First-principles data

We ran HSE06 ΔSCF on HSE06+D3(BJ) geometries on a Hf atom (bonded to 5 O at 1.93 to 2.42 Å and 1 S at 2.92 Å; 1.4 Å into the amorphous HfO2 from the interface) in a stack of amorphous HfO2 on monolayer MoS2 (remark: atoms' shifts narrowly missed their lab check; one small model of the interface; the frozen core made Hf's shifts 21% too large in test molecules) and found that its core-level Hf 4f binding-energy shift (relative to the mean line inside the amorphous HfO2) is -0.16 eV. We ran r²SCAN ΔSCF on HSE06 geometries on a Hf atom (bonded to 6 O at 2.04 to 2.29 Å; 2.2 Å from the defect's centre; 1.4 Å into the monoclinic HfO2 from the interface) at an O vacancy (charge +1; spin moment 1 μB; 1.5 Å into the monoclinic HfO2 from the interface) in a stack of monoclinic HfO2(001) slab supported on non-crystalline SiO2 (remark: atoms' shifts narrowly missed their lab check; one small model of the interface; the mean of any spin-split line; the frozen core made Hf's shifts 21% too large in test molecules) and found that its core-level Hf 4f binding-energy shift (relative to the mean line inside the monoclinic HfO2 without the defect) is 0.76 eV. We ran PBEsol ΔSCF on HSE06 geometries on a Hf atom (bonded to 7 O at 2.01 to 2.24 Å; 3.0 Å into the amorphous HfO2 from the interface) in a stack of HfO2 on (110) GaAs (remark: atoms' shifts narrowly missed their lab check; one small model of the interface; a final state kept from drawing electrons into an empty level; the frozen core made Hf's shifts 21% too large in test molecules) and found that its core-level Hf 4f binding-energy shift (relative to the mean line inside the amorphous HfO2) is -0.12 eV, its initial-state part of the Hf 4f shift (relative to the mean line inside the amorphous HfO2) is -0.06 eV and its final-state (screening) part of the Hf 4f shift (relative to the mean line inside the amorphous HfO2) is -0.06 eV. When a Hf atom (bonded to 6 O at 2.03 to 2.15 Å; 6.0 Å into the amorphous HfO2 from the interface) in a stack of amorphous HfO2 on monolayer WSe2 is calculated with r²SCAN ΔSCF on HSE06+D3(BJ) geometries (remark: atoms' shifts narrowly missed their lab check; one small model of the interface; the frozen core made Hf's shifts 21% too large in test molecules), the core-level Hf 4f binding-energy shift (relative to the mean line inside the amorphous HfO2) is -0.01 eV. We ran r²SCAN ΔSCF on the N_O–F_O center in HZO (HfZrO4) (space group Pc) (polar orthorhombic phase, Hf and Zr in alternate (001) planes, charge 0, on the O site with 2 Zr at 2.04 to 2.16 Å and 1 Hf at 2.13 Å and the O site with 2 Hf at 2.12 to 2.24 Å and 2 Zr at 2.15 to 2.26 Å, atom: Hf with 5 O at 2.07 to 2.18 Å, 1 N at 2.17 Å and 1 F at 2.26 Å, 2.2 Å from the defect) (remark: such values missed their lab check, which had only other elements; the frozen core may make Hf's shifts 10 to 20% too large) and found that its core-level Hf 4f binding-energy shift (relative to the perfect crystal) is -0.17 eV, its initial-state part of the Hf 4f shift (relative to the perfect crystal) is -0.10 eV and its final-state (screening) part of the Hf 4f shift (relative to the perfect crystal) is -0.07 eV. When a Hf atom (bonded to 5 O at 2.02 to 2.34 Å and 1 Hf at 3.43 Å; 1.9 Å from the defect's centre; 2.2 Å into the amorphous HfO2 from the interface) at an O vacancy (charge 0; 3.1 Å into the amorphous HfO2 from the interface) in a stack of non-crystalline HfO2 layer over a non-crystalline Al2O3 underlayer is calculated with PBEsol ΔSCF on HSE06 geometries (remark: atoms' shifts narrowly missed their lab check; one small model of the interface; the frozen core made Hf's shifts 21% too large in test molecules), the core-level Hf 4f binding-energy shift (relative to the mean line inside the amorphous HfO2 without the defect) is 0.07 eV, the initial-state part of the Hf 4f shift (relative to the mean line inside the amorphous HfO2 without the defect) is 0.37 eV and the final-state (screening) part of the Hf 4f shift (relative to the mean line inside the amorphous HfO2 without the defect) is -0.30 eV. When a Hf atom (bonded to 6 O at 1.96 to 2.23 Å; 3.0 Å into the monoclinic HfO2(010) from the electrode's outer plane) in a stack of monoclinic HfO2(010) between TiN(001) electrodes with 7.5 more O per nm² is calculated with LAK ΔSCF on r²SCAN geometries (remark: atoms' shifts narrowly missed their lab check; one small model of the interface; the shift's zero is unsure by a few tenths of an eV; the frozen core made Hf's shifts 21% too large in test molecules), the core-level Hf 4f binding-energy shift (relative to the mean line 3 to 5.5 Å from the metal in the monoclinic HfO2(010)) is -0.21 eV. We ran r²SCAN ΔSCF on HSE06 geometries on a Hf atom (bonded to 5 O at 2.01 to 2.28 Å and 1 N at 2.25 Å; 1.1 Å into the amorphous HfO2 from the interface at the N face (000-1) of GaN) in a stack of HfO2 on (0001) GaN (remark: atoms' shifts narrowly missed their lab check; one small model of the interface; the frozen core made Hf's shifts 21% too large in test molecules) and found that its core-level Hf 4f binding-energy shift (relative to the mean line inside the amorphous HfO2) is -0.20 eV.